First-principles data

Compound & System & Theory & Remark & ⁶⁹Ga principal hyperfine coupling constant (smallest in magnitude) [MHz] & Gallium-69 hyperfine parameter along the principal axis of second-strongest coupling [MHz] & Largest-magnitude principal value of the ⁶⁹Ga hyperfine tensor [MHz] \\
\hline
GaN & antisite Ga on the N sublattice, charge -1, spin 1/2, about Cs symmetry, nucleus: Ga with 4 N at 1.91 to 1.95 Å, 4.94 Å from the atom with the most spin, mean of 2 alike & HSE06 & the isotropic part lacks core polarization & 29.8 & 30.2 & 37.8 \\
monoclinic Ga2O3 & C-on-O substitution, charge +3, spin 1/2, on the O site with 3 Ga at a mean 1.91 Å, about C1 symmetry, nucleus: Ga with 4 O at 1.79 to 1.94 Å, 2.67 Å from the atom with the most spin & HSE06 & this charge is never the stable one; the isotropic part lacks core polarization & 71.4 & 71.8 & 85.8 \\